Simulation summary

We ran DFT-r2SCAN on Zn3MoO6 in Pban and found that its total magnetic moment per atom is 0.00 μ_B/atom. When VWB₂ in I4₁md is calculated with DFT-r2SCAN, the total magnetic moment per atom is 0.00 μ_B/atom. We ran DFT-r2SCAN on ScGa₅As in Pc and found that its total magnetic moment per atom is 0.00 μ_B/atom. We ran r2SCAN+U on Ni3MoO6 in R-3 and found that its total magnetic moment per atom is 0.00 μ_B/atom. We ran DFT-r2SCAN on Sr2CaPbO in P4/mmm and found that its total magnetic moment per atom is 0.00 μ_B/atom. We ran r2SCAN+rVV10 on RuPd3P5 in P1 and found that its total magnetic moment per atom is 0.00 μ_B/atom. We ran r2SCAN+rVV10 on BiCu4O4 in I4/mmm and found that its total magnetic moment per atom is 0.00 μ_B/atom. We ran DFT-r2SCAN on Ba2CuZrN3 in P-1 and found that its total magnetic moment per atom is 0.00 μ_B/atom. We ran DFT-r2SCAN on YMnAl₄ in F-43m and found that its total magnetic moment per atom is 0.00 μ_B/atom. We ran r2SCAN+rVV10 on CuSn₃As₅ in P6₃/mmc and found that its total magnetic moment per atom is 0.00 μ_B/atom. We ran r2SCAN+rVV10 on La2FeS4 in P21/m and found that its total magnetic moment per atom is 0.00 μ_B/atom. We ran DFT-r2SCAN on MgW₂CN₂ in P6₃/mmc and found that its total magnetic moment per atom is 0.00 μ_B/atom. We ran DFT-r2SCAN on monoclinic Sr₂FeWO₆ and found that its total magnetic moment per atom is 0.40 μ_B/atom. We ran DFT-r2SCAN on KTmAgO₂ in R-3m (remark: 4f moments left out) and found that its total magnetic moment per atom is 0.00 μ_B/atom. We ran r2SCAN+rVV10 on BaCdInBi₂ in P6₃/mmc and found that its total magnetic moment per atom is 0.00 μ_B/atom. When Sr₂RhSe₃F in Pc is calculated with DFT-r2SCAN, the total magnetic moment per atom is 0.00 μ_B/atom.